PBEsol predicts that Cu(100) with 1/4 ML of substitutional Ni in the topmost layer (remark: the added element's arrangement is assumed) has a work function of 4.77 eV.
PBEsol gives Ru(0001) with 1/4 ML of substitutional W in the topmost layer (remark: the added element's arrangement is assumed) a work function of 5.20 eV.